Computed values

| Crystal | System | Theory | Remark | Base-10 logarithm of the product desorption rate constant in s⁻¹ at 250 °C |
|---|---|---|---|---|
| amorphous SiO$_{2}$ film surface with an areal OH density of 4.1/nm² | reaction O-H* + Ru(EtCp)2 → O-Ru(EtCp)* + EtCpH (Ru(EtCp)2 = bis(ethylcyclopentadienyl)ruthenium) at a full inhibitor layer of 1,2,4-triazole (bound by triazole + OH* → C2H2N3* + H2O; 3.4 per nm²), less one molecule per cell,, 1.45 nm² surface unit cell, gas-phase pressure of 10 Pa | transition-state theory on optB88-vdW//r2SCAN+rVV10 | not checked against measurements; one patch of a glass that a learned potential made; the slab has a lower form; with estimated vibrations | 7.4 |
| amorphous HfO$_{2}$ film surface with an areal OH density of 6.7/nm² | reaction [C4H10O3P]H* + HfI4 → [C4H10O3P]HfI3* + HI at a full inhibitor layer of butylphosphonic acid (bound by BuPO3H2 + OH* → PC4H10O3* + H2O; 3.3 per nm²), 1.19 nm² surface unit cell, gas-phase pressure of 10 Pa | transition-state theory on ωB97M-V//r2SCAN+rVV10 | not checked against measurements; one patch of a glass that a learned potential made; with estimated vibrations | 9.6 |